When La<sub>3</sub>ZnO (No. 74) is calculated with r²SCAN+rVV10, the volume is 24.9 Å³/atom. We ran r2SCAN on Y<sub>2</sub>Co<sub>17</sub> (No. 166) and found that its volume is 12.6 Å³/atom. We ran r2SCAN on CeAs<sub>2</sub>P<sub>3</sub> (No. 11) and found that its volume is 21.9 Å³/atom. We ran r2SCAN on Ni4RhAl5 (P4/mmm) and found that its volume is 12.1 Å³/atom.